DFT results

crystal, symmetry, system, functional, remark, result
CdMgHg2S3Se, Pm, -, HSE06 hybrid DFT, -, computed band gap 1.23 eV
intermetallic PdCuAl2, Fm-3m, -, HSE06 hybrid DFT, -, density of states within about 0.4 eV of the Fermi level 0.166 states/eV per atom
Hf2Ge3SiN8, Cm, "Sb substituting for Ge (3-fold site), 1 in 6", BLYP, doubtful: it includes the strain energy of another functional's geometry, substitution energy 1.59 eV
Ti2Si (titanium silicide), P63/mmc, "(11-20) face, 8.8 Å thick layer", r2SCAN meta-GGA, -, mean distance to the nearest neighbour 2.600 Å; distance between the film's outermost nuclei 6.945 Å; shortest distance between two atoms 2.559 Å